According to GGA-PBEsol, Al_Fe^0 in Al9Fe2Ba (P6/mmm) (24-atom cell, chemical potentials of the pure elements) has a formation energy of 2.25 eV. At the mBEEF level, Sn2BeMgAs4 (I-4) shows a mean electron effective mass of 0.09 m_e. According to HSE06, Sn_Ge^0 in SnNiSrGe2 (I4mm) (25-atom cell, chemical potentials of the pure elements) (remark: doubtful: it includes the strain energy of another functional's geometry) has a formation energy of 0.06 eV. According to r²SCAN, Mn3Co4Pt (P-4m2) (remark: doubtful: the run may have ended in a false, metastable or unconverged electronic or spin state) has a density of states within about 0.4 eV of the Fermi level of 0.560 states/eV per atom and a spin polarisation near the Fermi level of -40.71 %. According to r²SCAN+rVV10, Ga3Ni4Sc4Si (P2/m) has a density of states within about 0.4 eV of the Fermi level of 0.651 states/eV per atom. In experiments on Y2S3 (P21/m), the formation enthalpy is -1180 kJ/mol, or -2.446 eV/atom (298 K). According to r²SCAN+D3(BJ), Y2S3 (diyttrium trisulfide) (Pnma) has a formation energy of -2.53 eV/atom. At the GGA-PBEsol level, MoW3TaN5 (P3m1) shows a density of states within about 0.4 eV of the Fermi level of 0.446 states/eV per atom. At the HSE06 level, AgSbH5F (I4mm) shows a density of states within about 0.4 eV of the Fermi level of 0.053 states/eV per atom. According to HSE06, Sr_La in lanthanum iron garnet (Fe5La3O12) (1 in every 12 substituted) has a computed widest gap near the Fermi level of 2.490 eV, a net spin moment of the cell of 99 μB and a largest spin moment on one atom of 4.245 μB. According to GGA-PBEsol, Y_W in W (wolfram) (Im-3m) (1 in every 32 substituted) has a substitution energy of 1.96 eV. According to HSE06, FeLiSi2O6 (C2/c) (remark: not the ground state) has a net magnetic moment of 0.50 μB/atom. At the v2-sregTM level, CoPtNiAl (R3m) shows a density of states within about 0.2 eV of the Fermi level of 0.723 states/eV per atom, a mean Fermi velocity of 3.594 10⁵ m/s, a spin polarisation near the Fermi level of -19.66 % and a largest spin moment on one atom of 1.336 μB. At the SevenNet-l3i5 (machine-learned potential) level, the (001) surface of Mg5Pt2 (C2/c) (3.7 Å film) shows a surface energy of 0.90 J/m2. According to MS-PBEl, AgCu2I2Br2 (Cmm2) has a density of states within about 0.4 eV of the Fermi level of 0.815 states/eV per atom. At the r²SCAN level, Al5In2GeSb6 (P1) (pair in the middle configuration) (remark: doubtful: the cells may differ in a second way, such as a distortion that only some of them made, so their differences needn't come from the stated change) shows a computed widest gap near the Fermi level of 1.036 eV. At the PET-MAD-S 1.6 (machine-learned potential) level, Sb_Ir in IrLaSiN (P4/nmm) (1 in every 8 substituted) shows a substitution energy of 3.63 eV. According to LDA, a (11-20)-oriented Ga2Cu4ZrSc surface (P-6m2) (6.2 Å thick) has a computed band gap of 0.00 eV. According to HSE06, O_F in GaCdInF6 (P312) (1 in every 18 substituted) (remark: doubtful: the result may have an error that comes from the set-up or the analysis) has a largest spin moment on one atom of 0.162 μB. According to r²SCAN+rVV10, Cd_Al (8-fold site) in Al3Co2Nb (P4/mmm) (1 in every 12 substituted) has a density of states within about 0.4 eV of the Fermi level of 0.469 states/eV per atom. According to WC, Sn2Pb7 (P-31m) has a density of states within about 0.4 eV of the Fermi level of 0.477 states/eV per atom. At the HSE06 level, Pt4Zr3Si4 (Immm) shows a formation energy of -1.20 eV/atom. At the r²SCAN level, a (100)-oriented Rh8Ru surface (I4/mmm) (12.0 Å thick) shows a density of states within about 0.2 eV of the Fermi level of 1.326 states/eV per atom. According to GGA-PBEsol, the (001) surface of Zr3Zn2O (P4132) (3.6 Å film) has a density of states within about 0.2 eV of the Fermi level of 1.054 states/eV per atom. According to HISS, the (11-20) surface of In4NP3 (P3m1) (4.0 Å film) has a computed smallest direct gap of 3.011 eV.